DFT results

| compound | space group | system | theory | remark | result |
|---|---|---|---|---|---|
| Co | Fm-3m | under (111)[11-2] shear, all other stress components relaxed | DFT (PBEsol) | past the first instability in PBEsol | relative change in shear-plane spacing at 10.5% shear strain 0.3 %; relative change in shear-plane spacing at 12.2% shear strain 0.3 %; relative change in shear-plane spacing at 14% shear strain 0.3 %; relative change in shear-plane spacing at 15.7% shear strain 0.4 %; relative change in shear-plane spacing at 17.5% shear strain 0.4 %; relative change in shear-plane spacing at 21% shear strain 0.4 % |
| CoSi2 | Fm-3m | fluorite-type, (001)[110] shear at a fixed equitriaxial tension of 2 GPa, other stresses relaxed, stresses and strains counted from the hydrostatic state | r2SCAN meta-GGA | past the first instability in r2SCAN | relative change in shear-plane spacing at 14% shear strain -1.4 % |